Calculated properties

When a scandium-on-calcium substitution in ordered Ba<sub>0.5</sub>Ca<sub>0.5</sub>Te<sub>2</sub> [P4/nbm, no. 125] (site fraction 1/8) is calculated with r²SCAN+rVV10, the substitution energy is 1.23 eV.
We ran HSE06 on Zn<sub>3</sub>Mg<sub>4</sub> [P6<sub>3</sub>/m, no. 176] and found that its calculated band gap is 0.00 eV.